Calculated properties

Within PET-OMat-S (machine-learned potential), 33R-silicon carbide ((11-20) plane strained biaxially by +1%, remaining dimensions unchanged) is found to have an energy relative to the unstrained cell of 3.501 meV/atom and a mean in-plane stress, positive in tension of 5.277 GPa.

Hg2Cd4STe5 [P3m1] (biaxially strained by +1% in the (0001) plane) was studied in r²SCAN, where its energy relative to the unstrained cell equals 1.338 meV/atom and its mean in-plane stress, positive in tension equals 0.665 GPa.

Ag2Cs3Cl2Br3 [I4/mmm] (-1% [110] uniaxial strain) was studied in CHGNet 0.3.0 (machine-learned potential), where its energy relative to the unstrained cell equals 0.256 meV/atom and its uniaxial stress, positive in tension equals -0.208 GPa.

body-centered cubic sodium (biaxially strained by -2.25% in the (111) plane) was studied in GGA-PBEsol (remark: doubtful: the k-mesh, or the interpolation on it, may be too coarse), where its energy relative to the unstrained cell equals 1.438 meV/atom.

Within r²SCAN, Ag2TeI4 [I4/m] (biaxially strained by -0.8% in the (100) plane) is found to have an energy relative to the unstrained cell of 0.432 meV/atom and a mean in-plane stress, positive in tension of -0.235 GPa.

Within WC, CdAuCsSe2 [Cmme] (biaxially strained by +1.5% in the (001) plane) is found to have an energy relative to the unstrained cell of 0.862 meV/atom and a mean in-plane stress, positive in tension of 0.336 GPa.

Ag2CaBaAs2 [P-3m1] (biaxially strained by -1% in the (11-20) plane) was studied in LDA+SOC, where its energy relative to the unstrained cell equals 1.716 meV/atom and its mean in-plane stress, positive in tension equals -1.206 GPa.

Within r²SCAN, ordered Zn0.5Hg0.5Se [Cm] (+2% axial strain along [001] at fixed cross-section) is found to have an energy relative to the unstrained cell of 2.694 meV/atom and a uniaxial stress, positive in tension of 1.645 GPa.

Within GGA-PBEsol, tetragonal scheelite BiVO4 [I41/a] (-3% biaxial strain in the (110) plane) is found to have an energy relative to the unstrained cell of 15.05 meV/atom and a mean in-plane stress, positive in tension of -6.269 GPa.

Within GGA-PBEsol, Ni4ZrTi2Sb4 [I-42m] (strained +3% in shear between [100] and [001]) is found to have an energy relative to the unstrained cell of 3.330 meV/atom and a shear stress of 1.916 GPa.

Within BEEF-vdW, BiSAt [P2_1/m] (+4.5% [100] uniaxial strain) is found to have an energy relative to the unstrained cell of 1.051 meV/atom and a uniaxial stress, positive in tension of 0.104 GPa.

Within r²SCAN, Zn2Cd3STe4 [Cm] (biaxially strained by -2.4% in the (010) plane) is found to have an energy relative to the unstrained cell of 9.043 meV/atom and a mean in-plane stress, positive in tension of -2.000 GPa.

TiHfSi2S8 [I-4m2] (-1.5% [100] uniaxial strain) was studied in rev-vdW-DF2, where its energy relative to the unstrained cell equals 2.099 meV/atom and its uniaxial stress, positive in tension equals -2.188 GPa.

Within GGA-PBEsol, silver dicyanamide (AgC2N3) [Pnma] (biaxially strained by -1% in the (001) plane) is found to have an energy relative to the unstrained cell of 0.188 meV/atom and a mean in-plane stress, positive in tension of -0.181 GPa.

Within r²SCAN, lanthanum oxyselenide (La2O2Se) [I4/mmm] (biaxially strained by -0.5% in the (001) plane) is found to have an energy relative to the unstrained cell of 0.674 meV/atom and a mean in-plane stress, positive in tension of -0.916 GPa.

BiSrBS4 [C2/m] (biaxially strained by +1.2% in the (100) plane) was studied in GGA-PBEsol, where its energy relative to the unstrained cell equals 1.651 meV/atom and its mean in-plane stress, positive in tension equals 0.955 GPa.

Within GGA-PBEsol, Ag2SrBaP2 [P-3m1] (biaxially strained by -2.4% in the (0001) plane) is found to have an energy relative to the unstrained cell of 13.23 meV/atom and a mean in-plane stress, positive in tension of -3.525 GPa.

Within GGA-PBEsol, ordered Ge0.25Si0.75 [R3m] (biaxially strained by -0.8% in the (0001) plane) is found to have an energy relative to the unstrained cell of 1.740 meV/atom and a mean in-plane stress, positive in tension of -1.700 GPa.

DyNaS2 [R-3m] (biaxially strained by -2% in the (11-20) plane) was studied in MACE-MPA-0 (machine-learned potential), where its energy relative to the unstrained cell equals 5.256 meV/atom and its mean in-plane stress, positive in tension equals -1.863 GPa.

Ba2CN2Br2 [C2/m] (-1.5% biaxial strain in the (001) plane) was studied in GGA-PBEsol, where its energy relative to the unstrained cell equals 1.623 meV/atom and its mean in-plane stress, positive in tension equals -0.679 GPa.

InSnRbBr4Cl2 [C2] (biaxially strained by -1.6% in the (001) plane) was studied in PET-OMat-S (machine-learned potential), where its energy relative to the unstrained cell equals 1.583 meV/atom and its mean in-plane stress, positive in tension equals -0.406 GPa.

kesterite-type CZTSe (-3% [001] uniaxial strain) was studied in GGA-PBEsol, where its energy relative to the unstrained cell equals 2.729 meV/atom and its uniaxial stress, positive in tension equals -1.250 GPa.

Cd5HgSe4Te2 [P3m1] (+1.5% uniaxial strain along [11-20]) was studied in r²SCAN, where its energy relative to the unstrained cell equals 0.838 meV/atom and its uniaxial stress, positive in tension equals 0.574 GPa.

Within r²SCAN, rock-salt BaO [Fm-3m] (+0.5% biaxial strain in the (001) plane) is found to have an energy relative to the unstrained cell of 0.355 meV/atom and a mean in-plane stress, positive in tension of 0.705 GPa.